compound, space group, system, functional, result
Sr2LaFeO6, Fm-3m, at the lattice parameters of Ba2LaFeO6, PBEsol, highest spin moment of any atom 2.364 Bohr magnetons
Ti4ZnCoN2, Amm2, -2.4% biaxial strain in the (010) plane, BEEF-vdW, DOS within ~0.2 eV of E_F 0.581 states/eV per atom
ZnHfN2, R-3m, -, LDA, calculated bandgap energy 1.11 eV
ZrNbSn, I4/mmm, ε_biax = +3% in the (110) plane, r²SCAN+D3(BJ)-ATM, DOS within ~0.2 eV of E_F 0.551 states/eV per atom; energy relative to the unstrained structure 36.25 meV per atom; average of the two in-plane principal stresses (tension taken as positive) 8.597 GPa
L21 Cu2ZnAl, -, -, PBEsol, electron-phonon coupling constant λ 0.279; electron mean free path (EMFP) at 300 K 23.39 nm
Zr2CuZn, P4/mmm, on the lattice of Zr2AuZn, mBEEF, DOS within ~0.2 eV of E_F 1.135 states/eV per atom; avg. Fermi velocity v_F 3.167 10⁵ m/s
SrNiAuZn2, Cmcm, -, r2SCAN, softest optical mode frequency at q = 0 (negative if unstable) 51.44 cm⁻¹
NaCaAt3, P63/mmc, pressure: 3 GPa, RS-DDH, calculated bandgap energy 2.84 eV
K2ZnSiTe4, I-42m, -, PBEsol, incompressibility 21 GPa
SrHgCu2As2, P-3m1, -, HSE06, DOS within ~0.2 eV of E_F 0.132 states/eV per atom
MgZnPbSnSe4, P2/m, on the lattice of MgZnPbSnS4, r2SCAN, DOS within ~0.2 eV of E_F 0.052 states/eV per atom
full-Heusler HfPd2Sn, -, -, TPSS, DOS within ~0.2 eV of E_F 0.398 states/eV per atom; avg. Fermi velocity v_F 5.372 10⁵ m/s